We ran r2SCAN+U on CmVO$_4$ [I4$_1$/a] (remark: without scattering by spins) and found that its a-axis lattice thermal conductivity κ$_{lat}$ at 600 K (r2SCAN+U, phonon BTE) is 3.31 W m⁻¹ K⁻¹, its κ$_{lat}$,b (600 K, BTE, r²SCAN+U) is 3.31 W m⁻¹ K⁻¹, its phonon thermal conductivity in the c direction at 600 K from the BTE with r2SCAN+U force constants is 2.67 W m⁻¹ K⁻¹, its largest eigenvalue of κ$_{lat}$ (r2SCAN+U, phonon BTE, T = 600 K) is 3.31 W m⁻¹ K⁻¹ and its orientation-averaged κ$_{ph}$ at 600 K with all elements monoisotopic (Boltzmann transport, r2SCAN with a Hubbard U correction) is 3.09 W m⁻¹ K⁻¹.